Computed values

crystal	case	theory	remark	core-level Ru 3d5/2 binding-energy shift (relative to the substrate's own line) [eV]
bare RuAl(110)	surface Ru atom (bonded to 6 Al and 4 Ru, and to 2 Cl of the adsorbate; 0.2 Å above the adsorbate-free surface's top heavy atom) beside reacted GeCl4 (split into ClGe (on Ru) and 3 × Cl (on Al and Ru)), coverage 1.00 per nm²	PBEsol ΔSCF on r2SCAN+rVV10 geometries	its lab check passed, but had no case like this; other products may be lower	0.24